gaseous BCl2(OiPr), name: dichloro(isopropoxy)borane by ωB97X-D3(BJ) -> shortest B-Cl distance (center to ligand) 1.757 Å, longest B-Cl distance (center to ligand) 1.768 Å, B-O distance 1.332 Å, Cl-B-Cl angle 118 degrees, smallest Cl-B-O angle 118 degrees, largest Cl-B-O angle 123 degrees
gaseous BCl3(PMe3)⁺, doublet, in loosely held pieces, cation of: trichloro(trimethylphosphine)boron by ωB97X-D3(BJ) -> shortest B-Cl distance 1.713 Å, B-P distance 4.283 Å
gaseous BCl2(OSiH3) by PBE0-D3(BJ) -> shortest B-Cl distance (centre to ligand) 1.751 Å, longest B-Cl distance (centre to ligand) 1.765 Å, B-O distance (centre to ligand) 1.332 Å, intrinsic atomic orbital charge on the central B 0.36 e, Bader charge on the central B 2.20 e
gaseous BCl3(PMe3)⁻, doublet, in loosely held pieces, anion of: trichloro(trimethylphosphine)boron by ωB97X-D3(BJ) (remark: the ion is at best metastable) -> shortest B-Cl distance 1.842 Å, B-P distance 4.985 Å
gaseous BCl2(dmae)⁺, doublet, cation of: dichloro(2-dimethylaminoethoxy)borane by ωB97X-D3(BJ) -> shortest B-Cl distance (center to ligand) 1.757 Å, longest B-Cl distance (center to ligand) 1.865 Å, B-O distance 1.482 Å, B-N distance 1.597 Å, Cl-B-Cl angle 116 degrees, smallest Cl-B-N angle 111 degrees